Computed values

compound  case  method  remark  result
hydroxylated bixbyite Y2O3(111), with 3.1 bridging OH per nm²  C atom (in C2H5S; bonded to 2 H, C and S) of reacted EtSH (split into C2H5S (on Y) and H (on O)), coverage 0.52 per nm²  r²SCAN+rVV10  other products may be lower  C-H bond length (min) 1.09 angstrom; maximum bond distance r$_{max}$(C–H) 1.10 angstrom; bond length d(C-C) 1.52 angstrom; C–S bond length 1.83 angstrom; height h above the top non-H atom of the adsorbate-free slab 1.8 angstrom
bare Ir(111)  C atom (in C8H20N2Si; bonded to 2 H, N and C; one of 4 alike) of reacted SiH2(NEt2)2 (split into C8H20N2Si (on Ir) and 2 × H (on Ir)), coverage 0.63 per nm²  r²SCAN+rVV10  other products may be lower  C-H bond length (min) 1.09 angstrom; maximum bond distance r$_{max}$(C–H) 1.10 angstrom; C–N bond length 1.47 angstrom; bond length d(C-C) 1.52 angstrom; height h above the top non-H atom of the adsorbate-free slab 4.6 angstrom
W(110) (clean surface)  C atom (in C8H24N4Ta; bonded to 3 H and N; one of 8 alike) of the adsorbed product of the step Ta(NMe2)5 → Ta(NMe2)4* + NMe2*, θ = 0.88 nm⁻²  r²SCAN+rVV10  the product may have lower forms  C-H bond length (min) 1.08 angstrom; maximum bond distance r$_{max}$(C–H) 1.12 angstrom; C–N bond length 1.47 angstrom; height h above the top non-H atom of the adsorbate-free slab 2.8 angstrom
α-quartz SiO$_2$(10$\bar{1}$0) with 7.6 vicinal OH/nm²  C atom (in C2H6Al; bonded to 3 H and Al; one of 2 alike) of the adsorbed product of the step O-H* + AlMe3 → O-AlMe2* + CH4, θ = 0.76 nm⁻²  r²SCAN+rVV10  the product may have lower forms  C-H bond length (min) 1.09 angstrom; maximum bond distance r$_{max}$(C–H) 1.10 angstrom; C–Al bond length 1.95 angstrom; height h above the top non-H atom of the adsorbate-free slab 2.1 angstrom
bare rutile TiO2(110)  C atom (in C2H6Al; bonded to 3 H and Al; C-Al 1.98 Å) of the adsorbed product of the step AlMe3 → AlMe2* + Me*, coverage 0.87 per nm²  r²SCAN+rVV10  the product may have lower forms  C-H bond length (min) 1.09 angstrom; maximum bond distance r$_{max}$(C–H) 1.10 angstrom; height h above the top non-H atom of the adsorbate-free slab 1.7 angstrom